Simulation summary

Calculations on trigonal CsFe(CO3)2 (space group P-3) with r2SCAN yield a largest atomic moment of 3.95 μB, a magnetisation of 0.00 T and a lead of parallel spins over the best other order of -27.3 meV per magnetic atom.
With r2SCAN, we obtain for cubic GdPt3 (space group Pm-3m) a density of 17.64 g/cm³, an energy above competing phases of -36 meV/atom, a cohesive energy of 6.27 eV/atom and a states at Fermi level of 0.69 per eV per atom.
As measured, NaIO4 (I41/a) has a formation enthalpy of -429.3 kJ/mol (298.15 K). With HSE06, we obtain for monoclinic NaIO4 (space group P2_1/c) an energy of formation of -0.5 eV/atom.
With r2SCAN, we obtain for tetragonal Li2Mn5Al5 (space group P4/mmm) a theoretical band gap of 0.0 eV.
Calculations on half-Heusler ZrPtSn with r2SCAN yield a Bader charge of Pt of -1.92 e.
Calculations on Mn2Fe4As3 (space group Amm2) with PBE yield a largest atomic moment of 3.02 μB, a magnetisation of 1.16 T, a size of the spin polarisation at Fermi level of 68 % and a lead of parallel spins over the best other order of 46 meV per magnetic atom.
When CsH (Fm-3m) is measured, the band gap is 4.4 eV (at zero pressure). With HSE06, we obtain for hexagonal CsH (space group P6_3/mmc) a theoretical least direct gap of 3.14 eV.
Calculations on ZrGeF6 (space group R3) with HSE06 yield a theoretical least direct gap of 6.34 eV, a density of 3.15 g/cm³ and an energy above competing phases of 54 meV/atom.
With r2SCAN+U, we obtain for tetragonal Ni6Pa2O11 (space group I4/mmm) a density of 6.90 g/cm³.
With r2SCAN+U, we obtain for monoclinic FeHf(PO4)2 (space group C2/m) an energy of formation of -2.7 eV/atom.
Calculations on monoclinic Co2Sc3F15 (space group P2/m) with r2SCAN+U yield a net moment of 0.0 μB/atom.
Calculations on orthorhombic ordered Cs0.5Na0.5FeO2 (space group Pma2) with r2SCAN yield an energy of formation of -1.8 eV/atom.
In experiments on TeO3 (α), the density is 5.07 g/cm³. With r2SCAN, we obtain for hexagonal TeO3 (space group P6_322) (spin-paired calculation) a density of 6.65 g/cm³ and a cohesive energy of 3.55 eV/atom.
With r2SCAN+rVV10, we obtain for rhombohedral MnRh2TeSe3 (space group R-3m) an energy of formation of -0.6 eV/atom.
Calculations on rhombohedral LiScS2 (space group R-3m) with HSE06 yield a theoretical least direct gap of 3.64 eV.
With r2SCAN+U, we obtain for monoclinic CuNi4O8 (space group Cm) a theoretical least direct gap of 0.58 eV.